formula	symmetry	system	functional	remark	result
wurtzite-stannite MgCu2SiS4	-	(001)-plane biaxial strain: +0.5%	SevenNet-l3i5 (machine-learned potential)	-	energy relative to the unstrained cell 0.363 meV/atom; mean in-plane stress, positive in tension 0.611 GPa
Ti2Co3Al	P4/mmm, no. 123	(001)-plane biaxial strain: -0.75%	DFT-r2SCAN	-	net magnetic moment 0.35 μB per atom
Mn2Co3	R-3m, no. 166	-	PBEsol+DMFT	-	largest lasting moment of a d shell in the paramagnet 3.406 μB; largest instantaneous moment of a d shell 3.598 μB
Hf6MnAsP	P-6, no. 174	antiferromagnetic order between adjacent (10-11) planes	optPBE-vdW	doubtful	largest spin moment on one atom 0.000 μB
Zn2Sc3AlO8	R-3m, no. 166	-	DFT-PBEsol	-	volume 11.2 Å³ per atom
RbNa2MnO4	I-4, no. 82	-	PET-OMat-S (machine-learned potential)	without LO-TO splitting	highest zone-center phonon frequency 737 cm⁻¹
YTi2BiO6	I4mm, no. 107	-	DFT-PBEsol	-	calculated band gap 0.00 eV
RhAu	I41/amd, no. 141	-	DFT-r2SCAN	-	formation energy 0.15 eV per atom
Hg2MgSTe2	I-4m2, no. 119	(110)-plane biaxial strain: +0.5%	PET-OMat-S (machine-learned potential)	-	energy relative to the unstrained cell 0.167 meV/atom; mean in-plane stress, positive in tension 0.163 GPa
Mn3Pd2Ni	Imma, no. 74	-	DFT-r2SCAN	-	volume 14.2 Å³ per atom
WGe2	I4/mmm	+2.4% biaxial strain in the (110) plane	DFT-r2SCAN	-	calculated band gap 0.00 eV
Lu2ScO2	I4/mmm	-	DFT-r2SCAN	-	density of states within about 0.2 eV of the Fermi level 0.711 states/eV per atom; shear modulus (Hill average) 31.82 GPa; Young's modulus (Hill average) 80.97 GPa; elastic constant C11 125.3 GPa; elastic constant C12 51.58 GPa; elastic constant C13 25.27 GPa
CrAl	Fd-3m, no. 227	-	WC	-	largest spin moment on one atom 1.277 μB
GaInO3	R3m, no. 160	-	DFT-PBEsol	-	formation energy -1.51 eV per atom
barium digermanate	C2/m, no. 12	-	PET-OMat-S (machine-learned potential)	-	shear modulus (Hill average) 53.46 GPa; Young's modulus (Hill average) 136.6 GPa; Poisson's ratio (Hill average) 0.278; longitudinal speed of sound in a polycrystal 5.481 km/s; transverse speed of sound in a polycrystal 3.041 km/s; elastic Debye temperature 428.7 K
BaMoS3	Pm-3m, no. 221	-	DFT-HSE06	-	calculated band gap 0.00 eV
UMn2Ge2	I4/mmm, no. 139	(001)-plane biaxial strain: +3.6%	HISS	-	density of states within about 0.2 eV of the Fermi level 0.241 states/eV per atom; spin polarisation near the Fermi level -12.60 %; largest spin moment on one atom 4.261 μB
gallium(II) bromide	C2/m, no. 12	at 6 GPa	SOGGA11	doubtful	mean electron effective mass 0.36 electron masses
Al5N3As2	I4/mmm	-	vdW-DF-cx	doubtful: it includes the strain energy of another functional's geometry	formation energy -0.44 eV per atom
Sr2PtNiO6	R-3, no. 148	(11-20)-plane biaxial strain: -1.5%	DFT-r2SCAN	-	volume 11.6 Å³ per atom
B8N2AsP3Sb2	C2	-	DFT (LDA)	-	mean electron effective mass 0.30 electron masses
Ir4Co4Si3Ge	Pm, no. 6	-	DFT-PBEsol	-	volume 12.1 Å³ per atom
Ga7NP6	I-4m2, no. 119	-	PET-MAD-S 1.6+D3(BJ) (machine-learned potential)	-	elastic constant C44 72.40 GPa; Poisson's ratio (Hill average) 0.247; Vickers hardness (empirical estimate) 8.515 GPa; longitudinal speed of sound in a polycrystal 6.165 km/s; transverse speed of sound in a polycrystal 3.573 km/s; elastic Debye temperature 446.6 K
wurtzite-kesterite Ag2ZnSiS4	-	uniaxially strained by +3% along [010]	DFT-r2SCAN	-	mean electron effective mass 0.22 electron masses